With PBEsol on HSE06 geometries, we obtain for a regular C-C bond with added H (charge 0; spin moment 1 μB; 1.0 Å into the 4H-SiC from the interface at the Si face (0001) of 4H-SiC; nearest its centre are C at 0.7 Å, C at 1.2 Å and H at 1.3 Å) in a stack of SiO2 on the polar faces of 4H-SiC (model 4) (remark: atoms' shifts narrowly missed their lab check; one small model of the interface; the passivant doesn't stay bonded at the defect; the named bond stays whole, and another breaks) an initial-state shift in the 1s binding energy of one oxygen atom caused by the defect centered 4.0 Å away of 0.00 eV.
Calculations on interstitial H (charge +1; 1.5 Å into the amorphous SiO2 from the interface; nearest its centre are H at 0.0 Å, O at 1.0 Å and O at 2.1 Å) in a stack of monoclinic HfO2(001) on amorphous SiO2 with PBEsol on HSE06 geometries (remark: atoms' shifts narrowly missed their lab check; one small model of the interface) yield an initial-state shift in the 1s binding energy of one oxygen atom caused by the defect centered 3.2 Å away of 0.33 eV, a defect-induced ΔE_B(O 1s) (initial state, averaged over 2 atoms 3.3 Å from the defect center) of 0.38 eV, an initial-state shift in the 2p binding energy of one silicon atom caused by the defect centered 3.3 Å away of 0.30 eV, an initial-state shift in the 1s binding energy of one oxygen atom caused by the defect centered 3.4 Å away of 0.22 eV, an initial-state shift in the 2p binding energy of one silicon atom caused by the defect centered 3.5 Å away of 0.28 eV and a defect-induced ΔE_B(O 1s) (initial state, averaged over 3 atoms 3.6 Å from the defect center) of 0.30 eV.
Calculations on a Si dangling bond (backed by three O) (charge 0; spin moment 1 μB; 3.6 Å into the amorphous SiO2 from the interface; nearest its centre are Si at 0.0 Å, O at 1.6 Å and O at 1.6 Å) in a stack of SiO2 on Si(001) under 1.5% biaxial tension with PBEsol on HSE06 geometries (remark: atoms' shifts narrowly missed their lab check; one small model of the interface) yield an initial-state shift in the 1s binding energy of one oxygen atom caused by the defect centered 3.6 Å away of 0.01 eV, an initial-state shift in the 1s binding energy of one oxygen atom caused by the defect centered 3.9 Å away of 0.01 eV, an initial-state shift in the 1s binding energy of one oxygen atom caused by the defect centered 4.0 Å away of 0.00 eV, a defect-induced ΔE_B(O 1s) (initial state, averaged over 4 atoms 4.1 Å from the defect center) of 0.01 eV and a defect-induced ΔE_B(O 1s) (initial state, averaged over 2 atoms 4.2 Å from the defect center) of 0.01 eV.
With PBEsol on r2SCAN geometries, we obtain for an O vacancy (4.4 Å into the monoclinic HfO2(010) from the electrode's outer plane; nearest its centre are O at 2.0 Å, O at 2.1 Å and Hf at 2.2 Å) in a stack of (010)-oriented monoclinic HfO₂ between two (001)-oriented TiN electrodes with O added at an areal density of 7.5 nm⁻² (remark: atoms' shifts narrowly missed their lab check; one small model of the interface) an initial-state O 1s BE shift due to the defect for the atom with the lower of 2 distinct values 3.3 Å from its center of 0.12 eV, a defect-induced O 1s core-level binding energy shift (initial-state approximation, single atom at 3.3 Å from the defect centre, higher-valued of 2 groups there) of 0.26 eV, an initial-state shift in the 1s binding energy of one oxygen atom caused by the defect centered 3.4 Å away of 0.19 eV and an initial-state shift in the 4f binding energy of one hafnium atom caused by the defect centered 3.6 Å away of 0.33 eV.